Relaxed structures from a DFT study of interstitial Au at the perfect 60° dislocation in Si (Fd-3m)

They can include metastable forms and reference structures, such as a clean host or a free molecule. Learned potentials proposed many of the starting structures, and made any amorphous part.

The defect in the dipole's cell (AuSi576, net moment 1 μB), relaxed in r2SCAN:
577
Lattice="18.2425 -18.9558 -1.0481 21.6862 18.9558 0.6063 0 0 15.3992" pbc="T T T"
Au 30.017 -1.52 -0.22
Si 23.804 -0.4 -0.185
Si 25.948 0.449 -0.183
Si 17.607 -2.76 -0.064
Si 19.843 -16.198 0.009
Si 22.121 -15.397 0.021
Si 20.035 -6.719 0.048
Si 22.243 -5.923 0.045
Si 15.461 -3.598 0.005
Si 22.061 -3.56 -0.038
Si 24.259 -2.74 -0.023
Si 15.559 -15.391 0.065
Si 15.669 -13.053 0.136
Si 22.279 -13.032 0.07
Si 24.548 -12.27 0.11
Si 17.868 -12.233 0.087
Si 17.894 -9.879 0.106
Si 24.581 -9.88 0.106
Si 20.102 -9.079 0.08
Si 13.492 -6.838 0.144
Si 26.801 -6.661 0.115
Si 15.631 -5.951 0.086
Si 28.62 -3.417 0.079
Si 11.291 -3.182 0.141
Si 13.538 -9.156 0.175
Si 26.832 -9.083 0.164
Si 29.058 -5.797 0.17
Si 11.338 -9.888 0.343
Si 10.887 -0.933 0.329
Si 32.115 -2.497 0.382
Si 9.122 -6.145 0.481
Si 38.824 -0.426 0.512
Si 32.478 -0.179 0.481
Si 34.708 0.505 0.514
Si 6.908 -6.787 0.603
Si 9.136 -3.858 0.587
Si 35.038 2.813 0.736
Si 4.987 -2.743 0.754
Si 30.802 3.834 0.914
Si 33.029 6.761 0.883
Si 5.436 -0.407 0.967
Si 7.709 0.315 1.035
Si 1.163 0.418 0.973
Si 30.811 6.123 1.008
Si 8.403 2.624 1.132
Si 28.596 9.861 1.141
Si 29.082 0.843 1.187
Si 28.657 3.117 1.337
Si 10.84 3.295 1.34
Si 10.841 5.749 1.294
Si 26.442 6.8 1.332
Si 13.085 9.066 1.312
Si 26.399 9.123 1.304
Si 24.3 13.067 1.348
Si 17.673 5.913 1.432
Si 24.293 5.935 1.396
Si 13.091 6.64 1.358
Si 19.885 6.709 1.431
Si 19.835 9.072 1.401
Si 15.342 9.859 1.375
Si 22.046 9.877 1.376
Si 22.094 12.236 1.395
Si 15.399 12.251 1.374
Si 17.672 13.016 1.413
Si 24.457 15.42 1.417
Si 15.616 2.728 1.494
Si 22.302 2.749 1.542
Si 17.824 3.548 1.514
Si 24.453 3.583 1.479
Si 17.866 15.38 1.466
Si 20.139 16.19 1.477
Si 13.966 -0.456 1.674
Si 20.522 -0.41 1.725
Si 16.103 0.39 1.662
Si 22.699 0.407 1.734
Si 27.153 -0.295 1.775
Si 18.786 -15.394 1.949
Si 18.73 -3.567 1.879
Si 14.364 -2.807 1.925
Si 20.909 -2.758 1.869
Si 16.557 -16.233 1.975
Si 18.942 -13.035 2.004
Si 21.176 -12.235 1.997
Si 21.214 -9.869 2.006
Si 16.795 -9.095 2.037
Si 23.448 -9.083 2.022
Si 16.728 -6.743 2.012
Si 23.396 -6.706 1.984
Si 18.91 -5.926 1.967
Si 25.625 -5.89 2.026
Si 12.355 -3.911 2.045
Si 25.427 -3.513 1.969
Si 14.591 -12.258 2.071
Si 14.613 -9.923 2.097
Si 27.969 -9.916 2.108
Si 30.22 -6.607 2.134
Si 12.429 -6.193 2.122
Si 27.631 -2.629 2.051
Si 32.522 -5.89 2.244
Si 10.235 -9.168 2.306
Si 31.245 0.72 2.282
Si 10.224 -6.867 2.366
Si 32.744 -3.517 2.376
Si 35.062 -2.76 2.37
Si 8.118 -2.951 2.546
Si 35.561 -0.425 2.457
Si 37.818 0.385 2.465
Si 5.861 -5.964 2.551
Si 5.932 -3.636 2.647
Si 33.99 3.624 2.681
Si 10.841 -0.9 2.773
Si 31.782 2.951 2.779
Si 34.07 5.952 2.781
Si 2.202 -0.396 2.899
Si 4.484 0.411 2.937
Si 8.564 -0.668 2.956
Si 4.965 2.747 2.994
Si 29.718 6.822 2.982
Si 29.696 9.126 3.038
Si 7.305 3.47 3.059
Si 7.423 5.861 3.092
Si 27.556 6.028 3.237
Si 9.709 6.605 3.195
Si 11.957 9.911 3.215
Si 25.309 9.928 3.223
Si 12.145 2.628 3.321
Si 14.282 5.881 3.304
Si 16.517 6.692 3.344
Si 23.188 6.727 3.32
Si 16.48 9.071 3.31
Si 23.135 9.081 3.294
Si 18.719 9.858 3.326
Si 18.775 12.224 3.338
Si 25.342 12.256 3.257
Si 21.014 13.029 3.331
Si 25.55 2.798 3.423
Si 14.39 3.498 3.382
Si 21.169 3.56 3.447
Si 27.651 3.697 3.366
Si 21.004 5.917 3.363
Si 21.201 15.388 3.393
Si 23.439 16.223 3.373
Si 12.68 0.308 3.501
Si 18.985 2.751 3.461
Si 17.209 -0.421 3.629
Si 19.372 0.404 3.623
Si 23.901 -0.389 3.686
Si 26.069 0.49 3.698
Si 22.056 -3.557 3.825
Si 17.616 -2.764 3.796
Si 19.848 -16.192 3.864
Si 15.494 -15.43 3.905
Si 22.121 -15.387 3.872
Si 22.282 -13.023 3.921
Si 17.851 -12.25 3.937
Si 20.097 -9.084 3.93
Si 20.035 -6.721 3.897
Si 15.631 -5.955 3.942
Si 22.245 -5.922 3.898
Si 15.472 -3.601 3.852
Si 11.212 -3.001 3.853
Si 24.255 -2.739 3.861
Si 15.644 -13.076 3.976
Si 24.55 -12.261 3.958
Si 17.887 -9.89 3.956
Si 24.59 -9.87 3.955
Si 26.843 -9.072 4.014
Si 13.505 -6.874 4.05
Si 26.825 -6.65 3.968
Si 29.076 -5.763 4.031
Si 29.061 -3.32 3.965
Si 13.543 -9.184 4.055
Si 11.337 -9.905 4.2
Si 31.505 -2.628 4.196
Si 32.104 -0.303 4.222
Si 9.131 -6.099 4.318
Si 34.443 0.414 4.334
Si 6.918 -6.759 4.445
Si 9.129 -3.8 4.41
Si 38.841 -0.43 4.378
Si 5.014 -2.746 4.622
Si 34.954 2.737 4.57
Si 33.022 6.743 4.742
Si 1.157 0.426 4.822
Si 30.813 3.785 4.782
Si 5.539 -0.42 4.859
Si 30.808 6.083 4.869
Si 7.881 0.292 4.974
Si 8.436 2.629 4.993
Si 28.598 9.887 4.986
Si 10.846 5.753 5.149
Si 26.429 6.845 5.127
Si 26.395 9.158 5.125
Si 10.855 3.302 5.199
Si 24.295 5.943 5.24
Si 13.094 6.642 5.208
Si 13.084 9.067 5.163
Si 15.341 9.858 5.226
Si 22.047 9.877 5.227
Si 15.392 12.248 5.229
Si 22.096 12.238 5.248
Si 24.307 13.061 5.209
Si 15.604 2.729 5.341
Si 28.728 2.971 5.322
Si 24.443 3.59 5.334
Si 17.669 5.911 5.284
Si 19.883 6.707 5.284
Si 19.834 9.071 5.253
Si 17.666 13.014 5.264
Si 17.878 15.377 5.337
Si 24.474 15.417 5.283
Si 20.145 16.189 5.334
Si 22.294 2.756 5.386
Si 17.819 3.544 5.364
Si 13.832 -0.5 5.495
Si 15.997 0.38 5.495
Si 20.534 -0.411 5.558
Si 22.697 0.414 5.553
Si 18.731 -3.572 5.737
Si 20.908 -2.759 5.726
Si 27.243 -0.319 5.682
Si 16.532 -16.234 5.815
Si 18.77 -15.398 5.796
Si 21.173 -12.236 5.848
Si 23.405 -6.702 5.834
Si 18.916 -5.929 5.818
Si 12.279 -3.741 5.807
Si 25.522 -3.507 5.79
Si 14.361 -2.81 5.761
Si 27.776 -2.638 5.85
Si 18.936 -13.039 5.853
Si 14.602 -12.279 5.925
Si 21.215 -9.869 5.856
Si 16.798 -9.096 5.888
Si 23.452 -9.081 5.872
Si 16.735 -6.742 5.862
Si 12.38 -6.066 5.938
Si 25.639 -5.888 5.873
Si 14.628 -9.953 5.957
Si 27.972 -9.912 5.959
Si 30.223 -6.611 5.983
Si 10.238 -9.147 6.148
Si 32.512 -5.871 6.09
Si 32.639 -3.482 6.129
Si 10.214 -6.844 6.206
Si 34.992 -2.755 6.19
Si 31.385 0.65 6.231
Si 35.491 -0.424 6.254
Si 37.773 0.387 6.289
Si 5.88 -5.961 6.408
Si 8.184 -2.95 6.419
Si 29.102 0.87 6.404
Si 5.982 -3.629 6.511
Si 34.016 3.619 6.54
Si 31.828 2.931 6.641
Si 34.082 5.945 6.634
Si 2.185 -0.393 6.731
Si 4.447 0.423 6.747
Si 4.965 2.753 6.837
Si 29.71 6.845 6.82
Si 8.769 -0.726 6.913
Si 7.306 3.486 6.9
Si 7.423 5.872 6.938
Si 29.699 9.146 6.879
Si 9.709 6.611 7.045
Si 27.579 3.883 7.129
Si 27.506 6.166 7.057
Si 23.141 9.084 7.144
Si 11.958 9.911 7.068
Si 25.327 9.904 7.084
Si 25.361 12.242 7.113
Si 12.148 2.597 7.179
Si 14.387 3.488 7.236
Si 14.278 5.874 7.156
Si 21.011 5.917 7.213
Si 16.513 6.689 7.196
Si 23.196 6.732 7.169
Si 16.477 9.068 7.161
Si 18.715 9.856 7.176
Si 18.768 12.222 7.188
Si 21.008 13.025 7.182
Si 21.196 15.383 7.247
Si 23.426 16.226 7.217
Si 18.986 2.751 7.31
Si 25.56 2.793 7.255
Si 21.171 3.558 7.299
Si 17.203 -0.416 7.443
Si 12.745 0.281 7.425
Si 23.813 -0.399 7.515
Si 19.379 0.404 7.45
Si 25.955 0.443 7.508
Si 17.595 -2.759 7.634
Si 19.841 -16.198 7.709
Si 22.121 -15.396 7.721
Si 20.037 -6.721 7.748
Si 22.247 -5.923 7.745
Si 15.452 -3.598 7.704
Si 22.087 -3.558 7.661
Si 24.298 -2.737 7.678
Si 15.503 -15.434 7.767
Si 15.647 -13.084 7.835
Si 22.282 -13.029 7.77
Si 24.552 -12.265 7.81
Si 17.851 -12.249 7.788
Si 17.889 -9.891 7.806
Si 24.592 -9.871 7.806
Si 20.098 -9.083 7.78
Si 13.49 -6.837 7.844
Si 26.835 -6.645 7.818
Si 15.629 -5.951 7.785
Si 29.088 -3.303 7.835
Si 11.291 -3.182 7.841
Si 13.537 -9.155 7.874
Si 26.846 -9.07 7.865
Si 29.088 -5.755 7.882
Si 11.339 -9.885 8.043
Si 10.889 -0.933 8.03
Si 31.538 -2.634 8.057
Si 32.249 -0.332 8.149
Si 9.122 -6.143 8.182
Si 38.816 -0.427 8.212
Si 34.525 0.394 8.218
Si 6.909 -6.788 8.305
Si 9.136 -3.857 8.287
Si 34.971 2.728 8.43
Si 4.996 -2.744 8.453
Si 30.804 3.836 8.599
Si 33.03 6.764 8.581
Si 5.443 -0.408 8.666
Si 7.714 0.314 8.734
Si 1.159 0.416 8.672
Si 30.815 6.122 8.703
Si 8.406 2.623 8.831
Si 28.596 9.861 8.844
Si 29.052 0.902 8.853
Si 28.648 3.152 9.031
Si 10.841 3.295 9.04
Si 10.841 5.748 8.994
Si 26.439 6.81 9.035
Si 13.084 9.064 9.013
Si 26.398 9.129 9.008
Si 24.302 13.064 9.047
Si 17.673 5.914 9.132
Si 24.293 5.937 9.093
Si 13.091 6.639 9.058
Si 19.885 6.709 9.13
Si 19.835 9.071 9.099
Si 15.339 9.865 9.074
Si 22.047 9.875 9.075
Si 22.096 12.233 9.093
Si 15.386 12.259 9.073
Si 17.661 13.02 9.112
Si 24.468 15.416 9.115
Si 15.615 2.729 9.194
Si 22.301 2.751 9.238
Si 17.823 3.549 9.214
Si 24.452 3.586 9.17
Si 17.834 15.387 9.163
Si 20.12 16.189 9.175
Si 13.965 -0.456 9.374
Si 20.519 -0.41 9.42
Si 16.102 0.392 9.361
Si 22.696 0.409 9.425
Si 20.898 -2.76 9.548
Si 27.179 -0.292 9.456
Si 18.776 -15.395 9.645
Si 18.722 -3.57 9.568
Si 25.523 -3.497 9.635
Si 14.36 -2.807 9.626
Si 16.544 -16.238 9.669
Si 18.94 -13.036 9.701
Si 21.175 -12.233 9.695
Si 21.218 -9.867 9.704
Si 16.791 -9.1 9.735
Si 23.454 -9.077 9.72
Si 16.725 -6.747 9.709
Si 23.408 -6.698 9.681
Si 18.906 -5.929 9.663
Si 25.641 -5.88 9.716
Si 12.352 -3.911 9.746
Si 27.771 -2.608 9.696
Si 14.583 -12.267 9.768
Si 14.609 -9.93 9.795
Si 27.971 -9.917 9.808
Si 30.223 -6.617 9.831
Si 12.428 -6.194 9.822
Si 32.513 -5.878 9.948
Si 10.234 -9.168 10.006
Si 32.637 -3.493 9.995
Si 31.182 0.701 9.968
Si 10.223 -6.867 10.066
Si 34.993 -2.761 10.05
Si 35.529 -0.436 10.134
Si 8.12 -2.95 10.248
Si 37.792 0.382 10.153
Si 5.861 -5.965 10.252
Si 5.935 -3.637 10.349
Si 33.975 3.607 10.37
Si 10.842 -0.9 10.475
Si 31.771 2.923 10.458
Si 34.063 5.938 10.475
Si 2.209 -0.397 10.592
Si 4.489 0.411 10.633
Si 8.566 -0.668 10.656
Si 4.967 2.747 10.692
Si 29.72 6.814 10.68
Si 29.697 9.12 10.74
Si 7.307 3.47 10.758
Si 7.424 5.861 10.791
Si 27.553 6.039 10.942
Si 9.709 6.604 10.895
Si 11.958 9.906 10.918
Si 25.309 9.928 10.928
Si 12.145 2.628 11.021
Si 14.282 5.881 11.004
Si 16.517 6.693 11.044
Si 23.189 6.726 11.019
Si 16.48 9.072 11.007
Si 23.135 9.08 10.995
Si 18.719 9.857 11.024
Si 18.774 12.224 11.031
Si 25.342 12.256 10.959
Si 21.014 13.027 11.027
Si 25.548 2.801 11.113
Si 14.39 3.497 11.083
Si 21.169 3.559 11.145
Si 27.646 3.709 11.06
Si 21.004 5.917 11.062
Si 21.21 15.386 11.076
Si 23.446 16.222 11.064
Si 12.681 0.308 11.202
Si 18.985 2.75 11.16
Si 17.209 -0.422 11.327
Si 19.371 0.403 11.319
Si 23.895 -0.385 11.371
Si 26.063 0.495 11.37
Si 15.471 -3.603 11.549
Si 22.044 -3.559 11.488
Si 17.615 -2.766 11.49
Si 24.238 -2.739 11.488
Si 19.849 -16.192 11.555
Si 15.491 -15.431 11.602
Si 22.122 -15.387 11.567
Si 22.282 -13.023 11.617
Si 17.849 -12.251 11.634
Si 20.095 -9.086 11.626
Si 20.032 -6.723 11.592
Si 15.629 -5.958 11.64
Si 22.241 -5.924 11.587
Si 11.213 -3.002 11.556
Si 15.641 -13.078 11.672
Si 24.551 -12.261 11.656
Si 17.885 -9.892 11.653
Si 24.59 -9.87 11.653
Si 26.843 -9.073 11.712
Si 13.503 -6.879 11.748
Si 26.824 -6.65 11.663
Si 29.075 -5.763 11.724
Si 29.051 -3.319 11.688
Si 13.539 -9.19 11.753
Si 11.333 -9.913 11.897
Si 31.512 -2.631 11.915
Si 32.1 -0.305 11.905
Si 9.131 -6.099 12.019
Si 34.441 0.412 12.023
Si 6.918 -6.761 12.146
Si 9.129 -3.8 12.112
Si 38.847 -0.431 12.053
Si 5.013 -2.745 12.321
Si 34.949 2.735 12.262
Si 33.017 6.731 12.437
Si 1.16 0.426 12.51
Si 30.818 3.754 12.473
Si 5.539 -0.42 12.558
Si 30.803 6.063 12.569
Si 7.881 0.293 12.674
Si 8.437 2.629 12.692
Si 28.599 9.885 12.686
Si 10.847 5.753 12.849
Si 26.429 6.843 12.834
Si 26.395 9.157 12.83
Si 10.855 3.302 12.899
Si 24.294 5.942 12.94
Si 13.095 6.641 12.91
Si 13.086 9.066 12.863
Si 15.343 9.859 12.924
Si 22.047 9.877 12.927
Si 15.396 12.25 12.921
Si 22.096 12.237 12.945
Si 24.306 13.062 12.909
Si 15.605 2.728 13.041
Si 28.726 2.964 13.012
Si 24.442 3.588 13.029
Si 17.67 5.91 12.983
Si 19.883 6.706 12.984
Si 19.834 9.071 12.951
Si 17.671 13.013 12.96
Si 17.891 15.375 12.983
Si 24.473 15.418 12.979
Si 20.154 16.188 13.008
Si 22.293 2.756 13.084
Si 17.82 3.543 13.064
Si 13.833 -0.502 13.196
Si 15.999 0.379 13.196
Si 22.697 0.414 13.247
Si 20.534 -0.411 13.255
Si 18.735 -3.571 13.429
Si 25.381 -3.535 13.436
Si 20.913 -2.759 13.409
Si 27.197 -0.319 13.364
Si 16.546 -16.228 13.506
Si 18.78 -15.397 13.49
Si 18.938 -13.038 13.55
Si 21.173 -12.239 13.545
Si 23.386 -6.716 13.529
Si 18.917 -5.929 13.515
Si 12.282 -3.743 13.508
Si 14.365 -2.811 13.462
Si 27.578 -2.674 13.456
Si 14.603 -12.279 13.623
Si 21.209 -9.874 13.553
Si 16.798 -9.096 13.586
Si 23.444 -9.091 13.569
Si 16.735 -6.742 13.56
Si 12.38 -6.069 13.638
Si 25.613 -5.904 13.56
Si 14.627 -9.953 13.655
Si 27.971 -9.909 13.658
Si 30.228 -6.603 13.672
Si 10.237 -9.153 13.846
Si 32.53 -5.876 13.794
Si 32.772 -3.496 13.766
Si 10.215 -6.848 13.905
Si 35.085 -2.757 13.864
Si 35.535 -0.414 13.928
Si 31.425 0.643 13.93
Si 37.806 0.389 13.974
Si 5.878 -5.96 14.107
Si 8.181 -2.95 14.121
Si 29.099 0.827 14.119
Si 5.978 -3.628 14.212
Si 34.023 3.618 14.237
Si 34.078 5.947 14.331
Si 2.182 -0.391 14.426
Si 4.444 0.424 14.445
Si 31.826 2.945 14.358
Si 4.964 2.753 14.534
Si 29.711 6.836 14.518
Si 8.767 -0.725 14.614
Si 7.305 3.486 14.599
Si 7.422 5.872 14.636
Si 29.699 9.139 14.577
Si 9.709 6.613 14.744
Si 27.585 3.851 14.837
Si 27.511 6.144 14.756
Si 23.14 9.083 14.845
Si 11.961 9.915 14.768
Si 25.326 9.905 14.786
Si 25.359 12.244 14.814
Si 12.148 2.596 14.879
Si 14.387 3.487 14.936
Si 14.279 5.873 14.857
Si 21.011 5.916 14.913
Si 16.513 6.687 14.895
Si 23.196 6.73 14.87
Si 16.478 9.067 14.858
Si 18.716 9.855 14.875
Si 18.772 12.221 14.883
Si 21.009 13.026 14.879
Si 21.192 15.385 14.934
Si 23.422 16.228 14.912
Si 18.988 2.749 15.01
Si 25.55 2.793 14.957
Si 21.173 3.556 15
Si 17.207 -0.417 15.144
Si 12.745 0.28 15.124
Si 19.382 0.402 15.151
